DFT results

Within r²SCAN+rVV10, HfSn2SiO6 (R3, rhombohedral) ((0001)-plane biaxial strain: -3%, cell clamped out of plane) is found to have a lowest optical phonon at the zone centre (negative if imaginary) of 117.6 cm⁻¹.
InBa3N (Pm-3m, cubic) was studied in MACE-MPA-0 (machine-learned potential), where its volume equals 36 Å³ per atom.
NbHfCo4Si4 (Cmmm, orthorhombic) was studied in PET-OMat-S (machine-learned potential), where its formation energy equals -0.7 eV per atom.
RhRuP (F-43m, cubic) was studied in PBEsol, where its elastic Debye temperature equals 407.5 K.